We ran LAK with a full core hole on r2SCAN geometries on an O atom (neighbours Ga at 1.79 Å (which has 4 O), In at 2.00 Å (4 O); 2.5 Å from the defect) at an O vacancy (charge +2; the missing O was bonded to 4 Ga; nearest metals Ga at 2.2 Å, Ga at 2.3 Å, Ga at 3.1 Å, Ga at 3.1 Å and Ga at 3.1 Å) in amorphous In-Ga oxide (In:Ga = 1:5) (1 eV broadening, energy scale calibrated to ZnO's measured peak) (remark: not checked against measurements; a learned potential made the glass; includes a lasting rearrangement of the glass) and found that its X-ray absorption cross-section σ at O K-edge peak 1 of 4 is 0.46 Mb, its O K-edge absorption cross section at the 2nd of 4 peaks is 0.71 Mb, its O K-edge absorption cross section at the 3rd of 4 peaks is 0.72 Mb and its O K-edge absorption cross section at the 4th of 4 peaks is 0.69 Mb.

When a Si atom (in I3Si; bonded to 3 I, and to O of the surface) of reacted SiI4 (split into I3Si (on O) and I (on Hf)) on amorphous HfO2 bearing 6.7 OH groups per square nanometer (θ = 0.84 nm⁻²) is calculated with PBEsol ΔSCF on r2SCAN+rVV10 geometries (remark: not checked against measurements; one small patch, and a learned potential made the glass; other products may be lower), the XPS chemical shift of Si 2p3/2 vs. Si bonded to 4 I in SiI4(g) is -2.02 eV.